Crystal	Case	Functional	Remark	Result
the aqueous equilibrium [TeCl(OH)3(H2O)2] ⇌ [TeOCl(OH)2(H2O)]⁻ + H2O + H⁺	-	DLPNO-CCSD(T)/CBS//B3LYP-D4 plus ωB97M-V/SMD solvation with no outer waters and a literature proton hydration energy	the same calculation in ωB97M-V/SMD missed its lab check; the method's mean absolute error on like measurements is 4.4 log units	pKa at 25 °C 3.7
ionization of the monoanion [Fe(C$_{10}$H$_{12}$N$_{2}$O$_{8}$)(H$_{2}$O)]⁻ to the dianion [Fe(C$_{10}$H$_{12}$N$_{2}$O$_{8}$)(OH)]²⁻ and H⁺ in aqueous media	ligand, in any protonation state: ethylenediaminetetraacetate	ωB97M-V/SMD//B3LYP-D4 with 12 explicit outer waters	this method missed its lab check; the method's mean absolute error on like measurements is 1.6 log units	pKa at 25 °C 10.6; standard Gibbs energy of reaction at 25 °C 60.5 kJ/mol
the aqueous equilibrium [Au(C6H5N3)(H2O)3]³⁺ ⇌ [Au(C6H5N3)(OH)(H2O)2]²⁺ + H⁺	ligand, in any protonation state: benzotriazole	r²SCAN-D4/SMD//B3LYP-D4 with 12 explicit outer waters	the same calculation in ωB97M-V/SMD missed its lab check; the method's mean absolute error on like measurements is 2.6 log units	pKa at 25 °C -4.3
dissociation of [Mg(H$_{3}$SiO$_{4}$)(H$_{2}$O)$_{5}$]⁺ into [Mg(H$_{3}$SiO$_{4}$)(OH)(H$_{2}$O)$_{4}$] and H⁺ in aqueous solution	ligand, in any protonation state: silicate	ωB97M-V/C-PCM//B3LYP-D4 with no outer waters and a literature proton hydration energy	the same calculation in ωB97M-V/SMD missed its lab check	pKa at 25 °C 11.4